## NiAl [#221], Si–O complex, with Si substituting for Al and O sitting off-center in the Ni vacancy,, CsCl-type, supercell with 108 lattice sites
DFT (r2SCAN) results
remark: not checked against measurements; may include binding to the vacancy beside O
binding energy Eb in the most energetically favorable arrangement identified (positive values indicate attraction): 0.055 eV

## the reaction Hf(NH2)I4* → HfI4* + NH2* on Hf/N-terminated HfN(100)
rev-vdW-DF2 results
remark: this method missed its lab check
Ea from the adsorbed reactant: 1.01 eV

## the reaction BH2OC(CH3)(CHC(CH3)(O))* → acac* + BH2* on Rh(211), acac: acetylacetonate
harmonic transition-state theory on rev-vdW-DF2 results
remark: this method missed its lab check on barriers; a lower, chelated state may have been missed
log10 k_fwd (s⁻¹) at 200 °C: 4.7
log10 k_fwd (s⁻¹) at 300 °C: 6.2
log10 k_fwd (s⁻¹) at 400 °C: 7.3

## amorphous In-Ga-Zn oxide (In:Ga:Zn = 1:2:1), O atom (bonded to 1 In, 1 Ga and 1 Zn at 1.85 to 2.04 Å), defect-free, quenched sample 5
HSE06 on r2SCAN geometries results
remark: such values missed their lab check; a learned potential made the glass
C_Q(¹⁷O): 4.71 MHz

## gas-phase dissociation Ni(OH)(dmap)⁺ → Ni(dmap) + OH⁺, dmap: 1-dimethylamino-2-propoxo
ωB97M-V//ωB97X-D3(BJ) results
remark: not checked against measurements
fragmentation energy at 0 K: 8.99 eV

## polar orthorhombic (Pca21) Hf0.25Zr0.75O2 with Mg on 3.12% of the cation sites and compensating vacancies on 1.56% of the O sites, stress-free, one quasi-random Zr24Hf7MgO63 cell, single domain, axis 1 the long one and 3 along the polarization as counted from fluorite
DFT (r2SCAN) results
remark: not checked against measurements
elastic constant C11: 341 GPa
elastic constant C22: 380 GPa
elastic constant C33: 383 GPa
elastic constant C23: 125 GPa
elastic constant C13: 100 GPa
elastic constant C12: 130 GPa

## SiH3CH3 adsorbed on Ru/Si-terminated CsCl-type RuSi(110) precovered with 3.1 PF3 per nm², supercell area of 0.97 nm²
rev-vdW-DF2 results
remark: this method missed its lab check on clean surfaces; it may split as it lands
adsorption energy, with more negative values meaning stronger binding: -1.33 eV
E_ads − E_ads(clean surface), positive if weaker: 0.32 eV

## a-InGaO (In:Ga = 1:5), O atom (bonded to 3 Ga; 3.17 Å from the defect) at an O vacancy (charge +2; the missing O was bonded to 1 In and 2 Ga; nearest metals In at 2.3 Å, Ga at 2.5 Å, Ga at 2.9 Å, Ga at 3.1 Å and Ga at 3.3 Å)
LAK on r2SCAN geometries results
remark: such values missed their lab check; a learned potential made the glass; includes a lasting rearrangement of the glass
C_Q(¹⁷O): 4.31 MHz

## the gas-phase ion-pair formation e⁻ + Cu(NMe2) → Cu⁻ + NMe2⁺ (rearranged) + e⁻
CCSD(T)//ωB97X-D3(BJ) results
remark: not checked against measurements
reaction threshold energy from thermochemistry at 0 K: 6.60 eV

## Ta(110) (clean surface), ordered monolayer of the carboxylic acid C12H22O2 (R-COOH → RCOO* + ½ H2, R = undec-10-enyl), 5.21 molecules/nm², 2 per cell
r2SCAN+rVV10 on rev-vdW-DF2 geometries results
remark: not checked against measurements; a carboxylate has bent over, and binds through its carbon too
per-molecule reaction energy ΔEr (from the uncoated surface and gaseous reactant, ΔEr < 0 favorable): -4.32 eV

## bare alpha-Al2O3 (1-102), reacted HF (split into F (on Al) and H (on O)), adsorbate coverage of 0.82 per nm²
r2SCAN on r2SCAN+rVV10 geometries results
remark: other products may be lower
adsorbate-induced vacuum level shift relative to the adsorbate-free surface: 0.30 eV

## the gas-phase ligand exchange Ru(acac)2(CO)2 + Al(CH3)3 → Ru(acac)(CH3)(CO)2 + Al(acac)(CH3)2, acac: acetylacetonate
PBE0-D3(BJ)//ωB97X-D3(BJ) (ωB97X-V for some structures) results
remark: not checked against measurements
298 K activation enthalpy for the singlet channel measured from the separated-reactant asymptote: 18.4 kJ mol⁻¹

## rutile MgF2 [P42/mnm], Ce on Mg's site
hybrid DFT (HSE06) results
remark: this charge state isn't settled
minimum Ce–F interatomic distance in charge state +2: 2.12 angstrom
Ce dopant offset from the lattice site at q = +2: 0.24 angstrom
minimum Ce–F interatomic distance in charge state +1: 2.22 angstrom
Ce dopant offset from the lattice site at q = +1: 0.04 angstrom
minimum Ce–F interatomic distance in charge state 0: 2.26 angstrom
Ce dopant offset from the lattice site at q = 0: 0.00 angstrom

## 4H-SiC/SiO2 heterostructure formed on the polar faces (model no. 4), C atom (bonded to 3 Si at 1.88 to 1.91 Å and 1 P at 1.89 Å; bonded to the added P; 1.3 Å into the 4H-SiC from the interface at the Si face (0001) of 4H-SiC) at a C dangling bond (backed by three C, a C on a Si site of the top layer) with P in place of the C (charge 0; 0.6 Å into the 4H-SiC from the interface at the Si face (0001) of 4H-SiC) in a stack
r2SCAN ΔSCF on HSE06 geometries results
remark: atoms' shifts narrowly missed their lab check; one small model of the interface
C 1s core-level shift relative to the same atom in the defect-free structure: -0.30 eV

## rhombohedral LiNbO3 [#161], platinum substituting for niobium
DD-RSH-CAM results
remark: this charge state isn't settled
minimum Pt–O interatomic distance in charge state +4: 1.94 angstrom
Pt dopant offset from the lattice site at q = +4: 0.20 angstrom
minimum Pt–O interatomic distance in charge state +3: 1.93 angstrom
Pt dopant offset from the lattice site at q = +3: 0.24 angstrom
minimum Pt–O interatomic distance in charge state +2: 1.94 angstrom
Pt dopant offset from the lattice site at q = +2: 0.27 angstrom

## reaction Si2H6* → 2 SiH3* on Co/Si-terminated CoSi(100) precovered with 1.9 (Cp) per nm², supercell area of 1.56 nm²
optB88-vdW//rev-vdW-DF2 results
remark: the same calculation in rev-vdW-DF2 missed its lab check on clean surfaces' barriers
Ea,rev (from separately adsorbed products): 0.80 eV
transition-state energy referenced to the vapor-phase reactant: -1.59 eV

## Si vacancy near the HfO2/Si(001) interface, in Si, d = 1.7 Å from interface 1 (top Si(001) face/HfO2), site CN = 4 (Si)
hybrid DFT (HSE06) results
remark: one site in one model; one charge is only metastable; the defect moves or rebonds away from this site; includes a wider rearrangement of the stack; not converged with the cell's size; this method missed its lab check
ε_vert(-1→0) − EV(Si): 1.39 eV
lattice relaxation energy following the vertical -1 → 0 transition: 0.23 eV
configuration coordinate displacement ΔQ for the 0/-1 transition: 2.6 amu^½ Å

## dissociation of adsorbed CH3CH2I into CH2CH2I* and H* on Ru(0001) bearing 2.9 trimethylenemethane per nm², 1.02 nm² cell, tmm: trimethylenemethane
rev-vdW-DF2 results
remark: not checked against measurements; an adsorbed state may be short-lived
reaction energy E_rxn, non-interacting separate adsorbates: 0.58 eV

## ZrO2 [#29], polar o-phase (b < c < a setting), uniaxial tensile stress along [100], lateral stresses relaxed
DFT (r2SCAN) results
remark: not checked against measurements; the functionals may not fail in the same way
engineering tensile strain at peak stress: 5.0 %

## molybdenum interstitial in amorphous Zn2SiO4, lowest-energy site per supercell, averaged over supercells
r2SCAN+rVV10 on r2SCAN geometries results
remark: not checked against measurements; a learned potential made the glass
(4+/3+) level relative to the valence band maximum: 0.81 eV

## a-GaZnO (Ga:Zn = 1:2), Zn atom (bonded to 3 O; to 4 O without the defect; 2.20 Å from the defect) at an O vacancy (charge 0; the missing O was bonded to 1 Ga and 2 Zn; nearest metals Zn at 1.3 Å, Ga at 1.6 Å, Zn at 2.2 Å, Zn at 3.4 Å and Ga at 3.4 Å)
LAK on r2SCAN geometries results
remark: such values missed their lab check; a learned potential made the glass
C_Q (e²qQ/h) of ⁶⁷Zn: 46.0 MHz

## wurtzite AlN [P63mc], Ge on Al's site next to a vacancy of N, net spin 0 μB at charge 0 and 1 μB at charge -1, in a metastable form at charge 0
hybrid DFT (HSE06) results
remark: one charge is never the lowest (negative U); such barriers missed their lab check, and real ones can be far lower
Marcus electron-capture barrier, q = 0: 0.00 eV

## a-InZnO (In:Zn = 1:2), O atom (bonded to 1 In and 3 Zn; 3.33 Å from the defect) at an O vacancy (charge 0; the missing O was bonded to 3 In and 2 Zn; nearest metals Zn at 1.6 Å, In at 1.9 Å, In at 2.4 Å, Zn at 2.4 Å and In at 2.7 Å)
LAK on r2SCAN geometries results
remark: such values missed their lab check; a learned potential made the glass; includes a lasting rearrangement of the glass
C_Q(¹⁷O): -1.04 MHz

## clean anatase-TiO2(101) slab, surface Ti atom (bonded to 5 O, and to O of the adsorbate; 0.7 Å below the adsorbate-free surface's top heavy atom) beside intact adsorbed SiMe3(OMe), adsorbate coverage of 0.86 per nm²
r2SCAN on r2SCAN+rVV10 geometries results
remark: less sure, as electrons probably drifted into a level that the hole pulls down
Bader charge of Ti with the core hole (hole charge included): 2.10 e

## SiHCl3(a) → SiCl3(a) + H(a) on Si-terminated TaSi2(10-12) predosed to a coverage of 17.7 Ta atoms/nm², supercell area of 1.53 nm²
r2SCAN+rVV10//rev-vdW-DF2 results
remark: the same calculation in rev-vdW-DF2 missed its lab check on clean surfaces' barriers; the layer has a lower arrangement that the search missed; the surface itself rearranges; the path may rise further; only an estimate, as no saddle converged
transition-state energy referenced to the vapor-phase reactant: -0.84 eV

## elementary step Ir(CO)* → CO* + Ir* on an Si-terminated IrSi(011) slab (lattice setting b < a < c) carrying 15.3 preadsorbed Si per nm², supercell area of 1.57 nm²
r2SCAN+rVV10//rev-vdW-DF2 results
remark: the same calculation in rev-vdW-DF2 missed its lab check on clean surfaces' barriers; the surface itself rearranges; an adsorbed state may be short-lived; the barrier may be far too high, as the path may not begin at the reactant's lowest pose; the layer is metastable; only an estimate, as no saddle converged
Ea,rev (from separately adsorbed products): 0.39 eV

## free-standing Hf0.5Zr0.5O2 slab (parent phase: polar orthorhombic Pca21, orientation: (100), cation layers: 6), polar axis c, Hf and Zr in alternate planes, 1×2 cell, bare, doped with 1 Ce for Hf per 51 Å² cell, dopants in the second cation layer at the face with the lower vacuum level before doping
PBEsol on r2SCAN+rVV10 geometries results
remark: not checked against measurements
solution energy per cerium atom from fluorite CeO2, releasing monoclinic HfO2: 0.493 eV per Ce
Δ(ΔE_vac) on doping (higher minus lower vacuum-level face of the undoped film): 0.05 eV

## wurtzite GaN, lithium–oxygen defect pair (Li_Ga–O_N), charge +1, spin 1, about C1 symmetry, nucleus: Ga with 4 N at 1.92 to 1.95 Å, 1.95 Å from the atom with the most spin
r2SCAN on HSE06 geometries results
remark: the isotropic part lacks core polarization; in a test radical the isotropic part was over 25% off the all-electron value
Fermi contact term for ⁶⁹Ga: -51.1 MHz
Ga-69 dipolar hyperfine constant A_dip (A∥ = A_iso + 2A_dip): 0.99 MHz

## V_O with added S near the a-La2O3/a-SiO2 interface, depth in a-La2O3 = 1.8 Å, relative to interface 1
hybrid DFT (HSE06) results
remark: one site in one model; a nearby site is lower; a lower state of another sort isn't counted; the defect moves or rebonds away from this site; includes a wider rearrangement of the stack; its depth differs with its charge; not checked against measurements
energy required to remove the S atom to a free neutral atom at fixed defect charge +1: 5.11 eV

## diamond cubic Si [#227], carbon–nitrogen defect pair (C_i–N_i), total spin moment of 1 μB in the 0 charge state and 0 μB in the -1 charge state
DD-r2SCAN results
acceptor ionization energy (0/-): 0.85 eV
(0/-) level's depth below the conduction band minimum: 0.30 eV

## 3C-SiC:Se (F-43m, [Se] = 1.5×10²¹ cm⁻³, 3.12% of Si sites), periodic array of neutral dopants, at the undoped r2SCAN lattice, lowest competing form, site symmetry 3m
DFT (r2SCAN) results
remark: not checked against measurements
relative energy ΔE with respect to the lowest-energy configuration of site symmetry -43m: -0.02 eV
mean nearest-neighbour distance of selenium: 2.054 angstrom
smallest interatomic separation between Se and its nearest neighbors (NN): 1.985 angstrom
longest Se nearest-neighbor bond length: 2.259 angstrom
magnitude of the Se off-centring from the lattice site: 0.06 angstrom
spin magnetic moment per dopant atom: 0.72 Bohr magnetons

## the reaction H2O* → OH* + H* on Ir(211) precovered with 1.8 CH2CHCH2 per nm², 1.09 nm² cell
rev-vdW-DF2 results
remark: this method missed its lab check on clean surfaces' barriers; any barrier to entering the layer is left out
transition-state energy referenced to the vapor-phase reactant: -0.10 eV